Fm-3m LaTe(100) on P42/mnm MgF2(100); r2SCAN+rVV10 (remark: this method failed a lab check: work of separation); work of separation per unit area: 0.677 J/m^2
Fm-3m Cu(100) on R-3m CaGa2As2(10-14); r2SCAN+rVV10 (remark: this method failed a lab check: work of separation); work of separation per unit area: 1.54 J/m^2
P4/mmm FePt(001) contact to Pnma Sr$_2$Sn(001); r2SCAN+rVV10 with HSE06 band edges (remark: this method failed a lab check: a barrier's change between two metals on one substrate); n-type Schottky barrier: 0.470 eV; p-type Schottky barrier: 0.0577 eV
Pm$\bar{3}$m TiRu(100) on a Pna2$_1$ BeSiN$_2$(010) substrate; r2SCAN+rVV10 (remark: this method failed a lab check: work of separation); work of separation per unit area: 3.06 J/m^2